crystal	case	method	remark	barrier for the wall to step through the defect (easier direction) [eV]	barrier for the wall to step through the defect (harder direction) [eV]	highest overall climb for the wall to pass the defect (easier direction) [eV]	highest overall climb for the wall to pass the defect (harder direction) [eV]
yttrium substituted on the hafnium site at the 180° domain wall on (010) in ferroelectric Pca2_1 HfO2	tetragonal pattern not reversed, polar layers in register, biaxially strained +1% across the polar axis, charge -1, defect at (0, 0, 0) of the non-polar parent's unit cell, 53 Å² of wall per defect, wall moves with O kept in its cation tetrahedron	HSE06 on r2SCAN+rVV10 geometries	not checked against measurements; uncorrected for its images' field, which can attract the wall	0.163	0.235	0.373	0.401
Si in place of Ga at the 180° domain wall on (11-20) in wurtzite GaN	the armchair inversion boundary, charge +1, one defect per 114 Å² of wall, wall moving held flat	LDA on r2SCAN+rVV10 geometries	not checked against measurements; uncorrected for its images' field, which can attract the wall	2.715	2.715	2.715	2.715
Fe_Ti–V_O defect complex at the 180° (100) domain wall in tetragonal BaTiO3	SrTiO3-clamped a and b, pair at (0.5, 0.5, 0.5) and (0, 0.5, 0.5) of nonpolar parent cell, total charge +1, DW area 65 Å²/pair, moving DW kept flat	r2SCAN on r2SCAN+rVV10 geometries	not checked against measurements; uncorrected for its images' field, which can attract the wall	0.191	0.221	0.377	0.387